Computed values

| Crystal | Symmetry | Theory | Result | expt. |
|---|---|---|---|---|
| KNaZrS3 | C2/c | r2SCAN+rVV10 | hole effective mass at 6° from [101̄] 0.95 mₑ; hole effective mass at 4° from [101] 1.3 mₑ; effective hole mass parallel to b 2.0 mₑ | - |
| Fr5RbH6 | C2/m | r2SCAN+rVV10 shifted to the HSE06 gap | long-wavelength index of refraction 1.78; clamped-ion dielectric permittivity ε(∞) 3.18; RI at 589 nm 1.86; long-wavelength birefringence 0.001; birefringence value (Δn) at λ = 589 nm 0.001; V_d 10 | - |
| As₃GeTe₃Y₈ | R3̄m | r2SCAN+rVV10 | bulk resistivity times mean free path along the axis where the product is largest 42.0 ×10⁻¹⁶ Ω m² | - |
| BaZn2Ge2 | I4/mmm | r2SCAN meta-GGA | imaginary part of the interband dielectric function at 0.5 eV 17; imaginary part of the interband dielectric function at 0.75 eV 13; imaginary part of the interband dielectric function at 1 eV 13; imaginary part of the interband dielectric function at 1.25 eV 19; imaginary part of the interband dielectric function at 1.5 eV 24; imaginary part of the interband dielectric function at 2 eV 23 | - |
| Tl3InAt4 | I4/mmm | r2SCAN+rVV10 shifted to the HSE06 gap | long-wavelength index of refraction 2.73; clamped-ion dielectric permittivity ε(∞) 7.43; RI at 589 nm 3.20; long-wavelength birefringence 0.007; birefringence value (Δn) at λ = 589 nm 0.069; E_onset (direct absorption, α = 1/μm) 1.63 eV | - |
| B₄PtV₃ | Pmmm | r2SCAN meta-GGA | d_NN(B–B) 1.74 Å; first-neighbor distance r(V–B) 2.18 Å; first-neighbor distance r(Pt–B) 2.29 Å | - |
| Cd₃MnS₄ | P4̄3m | r2SCAN+rVV10 | electron DOS mass m_de 0.22 mₑ; effective density of states in the conduction band at 300 K 2.5e+18 cm⁻³; spacing of the two lowest conduction bands in the spin channel of the CBM 1.14 eV; effective mass of a hole (m*_h) 0.88 mₑ; hole density-of-states effective mass 3.4 mₑ; effective density of states for holes at T = 300 K 1.6e+20 cm⁻³ | - |
| rhombohedral BN | - | r2SCAN+rVV10 | shear modulus 102 GPa; Young modulus 248 GPa; Poisson's ratio (μ) 0.22; mass density 2.34 g/cm^3; bulk modulus 35.6 GPa; elastic anisotropy index Aᵁ 65 | density 2.25 g/cm³ (rhombohedral), bulk modulus 33.4 GPa (rhombohedral, energy-dispersive XRD); BN (cubic (c-BN), F-43m): shear modulus 405 GPa; BN (cubic, F-43m): Poisson's ratio 0.12 (polycrystal, 298 K); BN (phase not stated): Young's modulus 83 GPa (ceramic, hot pressed, about 5% porosity) |
| F₆K₄V | R3̄c | r2SCAN+U shifted to the HSE06 gap | long-wavelength index of refraction 1.44; clamped-ion dielectric permittivity ε(∞) 2.08; RI at 589 nm 1.45; long-wavelength birefringence 0.009; birefringence value (Δn) at λ = 589 nm 0.011; V_d 78 | - |
| Sr4CuSn8 | Pmm2 | r2SCAN meta-GGA | strontium 4d density of states at the Fermi energy per eV per strontium atom 0.42; copper 3d density of states at the Fermi energy per eV per copper atom 0.099; tin 5s density of states at the Fermi energy per eV per tin atom 0.035; tin 5p density of states at the Fermi energy per eV per tin atom 0.55 | - |
| C₄Ta₂V₃ | C2/m | r2SCAN meta-GGA | shear modulus 166 GPa; Young modulus 412 GPa; Poisson's ratio (μ) 0.24; mass density 9.76 g/cm^3; bulk modulus 264 GPa; elastic anisotropy index Aᵁ 0.16 | - |
| Cu₅Mg₆Ni | Immm | r2SCAN meta-GGA | imaginary part of the interband dielectric function at 3 eV 5.4; imaginary part of the interband dielectric function at 5 eV 3.5 | - |